Simulation summary

* dissociation of adsorbed Ru(cyclo[CH2CHCHCHCHCH]) into Ru* and cyclo[CH2CHCHCHCHCH]* on Ru(10-15): optB88-vdW//rev-vdW-DF2 (remark: this method puts whole depositions too far uphill) ΔE_rxn (species adsorbed separately) 0.03 eV
* reaction Co(EtCp)* → Co* + (EtCp)* on Al/Co-terminated CoAl(110): rev-vdW-DF2 (remark: this method puts whole depositions too far uphill; the program warned about an electronic state) ΔE_rxn (species adsorbed separately) 0.71 eV